Computed values

crystal, space group, case, functional, result
cubic HgKCl3, "Pm-3m, cubic", -, PBE, cell volume per atom 30 Å³/atom
trigonal AlIn2P2As, "P3m1, trigonal", -, PBEsol, Debye temperature from elastic wave velocities 312.7 K
orthorhombic PdCo3Si8, "Pmmm, orthorhombic", -, revPBE, density of states N(E) averaged over approximately EF ± 0.4 eV 0.281 states/eV per atom
monoclinic CrTaP8, "C2, monoclinic", ε_biax = +1% in the (001) plane, PBEsol, unit cell dimension a 5.319 Å; cell length b 11.12 Å; length of lattice vector c 5.791 Å; mass per unit volume 4.988 g/cm³; average nearest-neighbour interatomic distance 2.247 Å; shortest P nearest-neighbour distance 2.201 Å
monoclinic ZrHfGe2O8, "Cm, monoclinic", -, r2SCAN, static k value 12
Ga2Al2P3Sb, Pm, -, r2SCAN, unit cell dimension a 5.621 Å; cell length b 3.980 Å; length of lattice vector c 7.973 Å; mass per unit volume 3.799 g/cm³; average nearest-neighbour interatomic distance 2.401 Å; conventional-cell β 90.12 degrees
orthorhombic NiRb2Te2, "Immm, orthorhombic", +1% strain applied along the [010] axis, MACE-MPA-0 (machine-learned potential), cell volume per atom 35 Å³/atom
Hf2TiNbN4, Pmmm, +2% biaxial strain in the (100) plane, PBEsol, unit cell dimension a 3.063 Å; cell length b 4.493 Å; length of lattice vector c 6.375 Å; mass per unit volume 10.48 g/cm³; average nearest-neighbour interatomic distance 2.193 Å; shortest N nearest-neighbour distance 2.157 Å